crystal & space group & theory & ΔE relative to Amm2 [meV/atom] \\
\hline
HgSnSeTe & R3m, No. 160 & RPA@r2SCAN & -60.43 \\